At the crystal optics for second-harmonic generation (r²SCAN's bands, shifted to HSE06's gap) level, triclinic ordered Hf0.875Ti0.125O2 (P1, no. 1) shows a minimum phase-matchable second-harmonic wavelength λ_SH of 453 nm, a Δn at 1064 nm of 0.053 and a Poynting-vector walk-off ρ (optimal PM direction, λ = 1064 nm) of 0.4 deg. At the crystal optics for second-harmonic generation (r²SCAN's bands, shifted to HSE06's gap) level, monoclinic SnHf3O8 (P2, no. 3) shows a minimum phase-matchable second-harmonic wavelength λ_SH of 374 nm, a Δn at 1064 nm of 0.062 and a Poynting-vector walk-off ρ (optimal PM direction, λ = 1064 nm) of 1.1 deg.